NiAl (space group R-3m), Zn substituting for Al, 1 in 16 by DFT-LDA → N(E) within ~0.4 eV of E<sub>F</sub> 0.504 states/eV per atom
infinite-layer CaCuO<sub>2</sub>, substitutional Bi impurity at the Cu site, substitution level 1/8 by PBE+D3(BJ) → N(E) within ~0.4 eV of E<sub>F</sub> 0.165 states/eV per atom
Mn<sub>6</sub>FeCu (space group Pm-3, cubic) by PW91 (remark: doubtful) → N(E) within ~0.4 eV of E<sub>F</sub> 1.453 states/eV per atom
orthorhombic AgF<sub>2</sub> by r2SCAN+D3(BJ) → N(E) within ~0.4 eV of E<sub>F</sub> 0.523 states/eV per atom